Simulation summary

Nb2MoRu intermetallic in P4/mmm was studied in DFT (r2SCAN), where its minimum Nb–Mo interatomic distance equals 2.75 Å and its minimum Nb–Ru interatomic distance equals 2.77 Å. Within DFT (r2SCAN), La5Sn3 intermetallic in I4/mcm is found to have a shortest La–La distance of 3.24 Å, a shortest Sn–Sn distance of 3.24 Å and a minimum La–Sn interatomic distance of 3.33 Å.